DFT results

transition-state theory on ωB97M-V//r2SCAN+rVV10 (no better than guessing on published processes) run on Si0.5Ge0.5(100)-(2×1), with one H on each dimer atom versus amorphous SiO2 with 4.1 OH per nm², initial uptake of (cyclopentadienyl)tris(dimethylamido)hafnium with no inhibitor, precursor at 10 Pa (remark: r2SCAN+rVV10 missed its lab check on sticking probabilities; first steps on ideal surfaces, not a film's selectivity; one patch of a glass that a learned potential made; the slab has a lower form; this approach missed its lab check on selectivity) finished: decimal logarithm of the uptake-rate ratio H:SiGe to SiO2 at 150 °C = -3.7, decimal logarithm of the uptake-rate ratio H:SiGe to SiO2 at 250 °C = -4.2, decimal logarithm of the uptake-rate ratio H:SiGe to SiO2 at 350 °C = -4.5